According to PBEsol, a (110)-oriented surface of Y2ZrAs3 in I4/mmm (film thickness 8.4 Å) has a theoretical band gap of 0.00 eV.
According to OFR2, the neutral Pt vacancy (VPt) (next to 4 Se and 2 Te) in Pt5S2Se6Te2 in Cm (periodic cell with 30 atoms) has a density of states within about 0.4 eV of the Fermi level of 0.327 states/eV per atom.